Computed values

## zinc-blende Si<sub>0.5</sub>Ge<sub>0.5</sub>, vacancy-F pair (v<sub>Ge</sub>–F<sub>i</sub>), an ordered alloy, net spin 2 μB at charge -1 and 1 μB at charge -2
HSE06 results
remark: the spin is unsure; from an extrapolated curve; such barriers missed their lab check, and real ones can be far lower
classical barrier for hole capture at charge state -2 (configuration-coordinate diagram): 1.33 eV

## europium-doped tetragonal Hf<sub>0.5</sub>Zr<sub>0.5</sub>O<sub>2</sub> (space group P42/nmc) with Eu on 18.8% of its cation sites and compensating vacancies on 4.69% of its O sites, stress-free, one quasi-random Hf13Zr13Eu6O61 cell
r2SCAN results
remark: the same calculation in r2SCAN+rVV10 missed its lab check; the tetragonal cell is distorted, and is tetragonal only on average; nearer to cubic than to tetragonal
mean strain-clamped static permittivity, electronic plus ionic: 32.6
lowest principal static κ at fixed strain: 28.5
second-largest principal static permittivity at constant strain: 32.2
highest principal component of the static clamped-strain permittivity: 37.0

## amorphous InGaZnO4 of low density (5.53 g/cm³)
HSE06 results
remark: a learned potential made the glass; not checked against measurements
⟨m<sub>e</sub>*⟩: 0.279 m_e

## pyridine adsorbed on α-cristobalite SiO2(101) with 4.9 single silanols per nm², coverage 0.61 per nm², intact
ωB97M-V//r2SCAN+rVV10 results
remark: the same calculation in r2SCAN+rVV10 missed its lab check
adsorption energy, negative when adsorption is favourable: -0.83 eV

## La7Ir3 (P63mc), r2SCAN structure
r2SCAN+SOC results
areal ballistic conductance for transport normal to the (0001) plane: 0.284 ×10¹⁵ S/m²
areal ballistic conductance for transport normal to the (10-10) plane: 0.183 ×10¹⁵ S/m²
areal ballistic conductance for transport normal to the (11-20) plane: 0.184 ×10¹⁵ S/m²
areal ballistic conductance for transport normal to the (10-11) plane: 0.258 ×10¹⁵ S/m²

## amorphous HfO<sub>2</sub> film surface with an areal OH density of 6.7/nm², reaction O-H* + HfCp2Me2 → O-Hf(C5H5)Me2* + CpH (HfCp2Me2 = bis(cyclopentadienyl)dimethylhafnium) at a full inhibitor layer of acetic acid (bound by AcOH + OH* → C2H3O2* + H2O; 6.7 per nm²), less one molecule per cell,, 1.19 nm² cell, gas at 10 Pa
transition-state theory on optB88-vdW//r2SCAN+rVV10 results
remark: not checked against measurements; a surface atom is drawn up, over an unknown barrier; from a constrained structure, not a true saddle; one patch of a glass that a learned potential made; with estimated vibrations
log10 of the first-order rate constant for reaction of the adsorbed species, in s⁻¹, at 250 °C: -11.9

## amorphous phase of In-Ga-Zn-O with 10:1:1 cation stoichiometry, In atom (bonded to 6 O; 3.05 Å from the defect) at an O vacancy holding two H (charge 0; as two H on metals; the missing O was bonded to 4 In; nearest metals In at 2.1 Å, In at 2.2 Å, In at 2.3 Å, In at 2.3 Å and In at 3.4 Å)
r2SCAN results
remark: such values missed their lab check, which had only other elements; a learned potential made the glass
¹¹⁵In quadrupolar coupling constant C_Q: 246 MHz
EFG asymmetry parameter η: 0.74

## interstitial O in amorphous In-Ga oxide (In:Ga = 2:1), at a site where it rests at charge 0 as a peroxide ion, with O bonded to Ga at 1.86 Å, In at 2.17 Å, and O bonded to In at 2.22 Å, In at 2.52 Å
HSE06 (relaxed in HSE06) results
remark: a learned potential made the glass; not checked against measurements, and a related check on crystals missed; one site in one model; includes a lasting rearrangement of the glass
trap level E<sub>t</sub> − E<sub>v</sub> (0/2-): 1.39 eV

## amorphous phase of In-Ga-Zn-O with 5:1:3 cation stoichiometry, In atom (neighbours O at 2.08, 2.09, 2.11, 2.22 and 2.34 Å; nearest metal Ga at 3.13 Å; 2.48 Å from the defect) at an O vacancy (charge +1; the missing O was bonded to 3 In and 1 Zn; nearest metals Zn at 1.8 Å, In at 2.2 Å, In at 2.3 Å, In at 2.5 Å and In at 3.6 Å)
r2SCAN results
remark: not checked against measurements; a learned potential made the glass; it may ionize in a larger cell; this method's Ga and In couplings were 30 to 70% too small in two measured radicals; the isotropic part lacks core polarization; this form is never the stable one in HSE06
isotropic hyperfine parameter a for In-115: 120 MHz
¹¹⁵In hyperfine coupling tensor principal component (smallest in magnitude): 118 MHz
middle eigenvalue of the In-115 hyperfine matrix (ordered by magnitude): 118 MHz
principal ¹¹⁵In hyperfine coupling constant of greatest magnitude: 125 MHz

## CH3F adsorbed on Si-terminated hexagonal MoSi2(10-11)
rev-vdW-DF2 results
change in zero-point energy upon adsorption: 0.02 eV
net QTAIM charge on the adsorbate: -0.03 e
ΔΦ upon adsorption (1 adsorbate per 1.07 nm²): -0.31 eV
highest harmonic vibrational frequency of the adsorbate: 3038 cm-1

## Si(100)-(2×1):Cl with one Cl per dimer atom, etch step (*Si)2(*SiCl)SiCl + CF2(g) → (*Si)(*SiCl)SiCl-CF2-*Si (CF2 inserting into the Si-Si back bond), 1.18 nm² cell
r2SCAN+rVV10 results
ΔZPE‡ (relative to the adsorbed state): 0.05 eV
zero-point energy difference, transition state minus isolated reactants: 0.06 eV
vibrational zero-point correction to ΔE<sub>ads</sub> of the unreacted molecule: 0.01 eV
ZPE correction to the reaction energy (separated reactants → product): 0.10 eV

## S on W's site in free-standing monolayer WS2 (2H) under 4% biaxial tension
rev-vdW-DF2 results
remark: not checked against measurements
formation energy when neutral (from α-S and bcc W): 4.77 eV
E<sub>f</sub> (q = 0, W-rich): 5.94 eV
E<sub>f</sub> (q = 0, S-rich): 2.42 eV

## Re on Hf's site in free-standing monolayer 1T-HfSe2
r2SCAN+rVV10 results
stable defect charge q (E<sub>F</sub> = midgap): 0.00 e

## clean Ru(0001) single-crystal surface, ordered monolayer of the carboxylic acid C11H5F17O2 (R-COOH → RCOO* + ½ H2, R = 1H,1H,2H,2H-perfluorodecyl), 2.27 molecules per nm², 1 per cell
BEEF-vdW on rev-vdW-DF2 geometries results
remark: not checked against measurements
monolayer formation energy per molecule from the uncoated substrate and the vapor (negative values favorable): -1.68 eV
substrate workfunction (WF) before SAM deposition: 5.23 eV

## O⁻ production by DEA to gas-phase BiOCl with BiCl as the neutral fragment
B2GP-PLYP-D3(BJ)//ωB97X-D3(BJ) results
remark: not checked against measurements
E<sub>th</sub> (thermochemical, 0 K): 2.16 eV

## rutile TiO<sub>2</sub> supercell (8 formula units) with 1 Al substituting for Ti and 1 F for O, lowest arrangement found, (101) film clamped to the lattice of IrO2, space group P1
r2SCAN+rVV10 results
remark: not checked against measurements; for one orientation of the dopants
mean Al–X distance (X = bonded atom): 1.899 Å
min. Al bond length: 1.883 Å
effective coordination number (ECoN) of Al: 6
maximum aluminum offset with respect to its site in the ideal structure: 0.03 Å
mean Ti–X distance (X = bonded atom): 1.938 Å
min. Ti bond length: 1.794 Å